Task: estimate the r²SCAN+rVV10 with HSE06 band edges result for the point defect Te_Cd in ZnCdTe2 (space group R3m).
Answer: number of unpaired electrons in the +2 charge state 0.00, number of unpaired electrons in the +1 charge state 1, number of unpaired electrons in the 0 charge state 0.00, number of unpaired electrons in the -1 charge state 1 and number of unpaired electrons in the -2 charge state 0.00

Task: estimate the r²SCAN with HSE06 band edges result for the point defect O_P in Mg2Si2AsP3 (space group C2) (site 2b at 0 0.72 0.5, in the growth that favours it most).
Answer: formation energy in the +1 charge state with the Fermi level at the valence band maximum 1.09 eV, formation energy in the 0 charge state with the Fermi level at the valence band maximum 2.21 eV and formation energy in the -1 charge state with the Fermi level at the valence band maximum 3.66 eV

Q: What does r²SCAN with HSE06 band edges give for the point defect V_Ta in NbTa3Li4O12 (space group R3) (site 3a at 0 0 0.39, in the growth that favours it most)?
A: The formation energy in the -5 charge state with the Fermi level at the valence band maximum is 18.24 eV.

Task: estimate the r²SCAN+rVV10 result for SiTe(010) (space group Cmc2_1) (terminated by Te over Si).
Answer: out-of-plane displacement of outer tellurium atoms (positive away from the slab centre) 0.00 Å

Q: What does r²SCAN give for In2AuPdBa(101) (space group P4/nmm) (terminated by Ba over PdIn)?
A: The work function is 2.7 eV.

Task: estimate the r²SCAN with HSE06 band edges result for the point defect Sb_Ge in Cu2SrGeSe4 (space group Ama2).
Answer: zero-phonon line (ZPL) for electron capture at q = +1 0.96 eV, reorganization energy for electron capture by the q = +1 defect 0.26 eV, mean phonon energy of the q → q − 1 electron-capture transition with q = +1 19 meV, lower bound to the Huang-Rhys S factor for electron capture at a centre in charge state +1 13.8, classical electron capture barrier for charge state +1 0.47 eV and emission peak energy for radiative electron capture in charge state +1 0.70 eV

Task: estimate the r²SCAN+rVV10 with HSE06 band edges result for the point defect V_Te in Bi4Te3S3 (space group R3m) (site 3a at 0 0 0.19, in the growth that favours it most) (remark: further charges may be stable).
Answer: formation energy in the +2 charge state with the Fermi level at the valence band maximum -0.26 eV, formation energy in the +1 charge state with the Fermi level at the valence band maximum 0.47 eV and formation energy in the 0 charge state with the Fermi level at the valence band maximum 1.19 eV

Task: estimate the r²SCAN result for a self-trapped hole in Ba2SrTeO6 (space group R-3).
Answer: polaron stabilization energy 0.64 eV, level energy relative to the VBM (E − E_VBM) 1.95 eV, strain energy of the distorted lattice 1.31 eV and migration barrier 0.22 eV